Simulation summary

| formula | symmetry | case | theory | density of states within about 0.4 eV of the Fermi level [states/eV per atom] |
|---|---|---|---|---|
| In2Cu4TiSc | P4/mmm | neutral In vacancy (V_In) (site 1 of 2), 32-atom host supercell | DFT-HSE06 | 0.320 |
| PdSnF6 | P-31c | Bi substituting for Pd, 1 in 6 | DFT-PBEsol | 0.496 |
| InSc2YN | P4/mmm | neutral H in an interstitial position (H_i), 30-atom host supercell | DFT-PBEsol | 0.447 |
| Bi5InLa2 | Cmmm | Pb substituting for In (Pb_In), 1/4 substitution | DFT-r2SCAN | 0.556 |